First-principles data

crystal; symmetry; theory; bulk modulus [GPa]; observed
CdZnSeO; I2_12_12_1; DFT-PBEsol; 83; -
ScP (scandium phosphide); P6_3/mmc; MACE-MPA-0 (machine-learned potential); 88; -
ZrHf3O8 (zirconium hafnium oxide); I-42d; MACE-MPA-0 (machine-learned potential); 162; -
Ga2NP; P3m1; MACE-MPA-0 (machine-learned potential); 67; -
L12 MnPt3; Pm-3m; PET-OMat-S (machine-learned potential); 189; -
Mn3InC (manganese indium carbide); Pm-3m; MACE-MPA-0 (machine-learned potential); 141; -
Pd2GeSi; P2_1/m; MACE-MPA-0 (machine-learned potential); 125; -
zincblende HfC; -; WC; 169; HfC (Fm-3m): bulk modulus 241 GPa (298 K)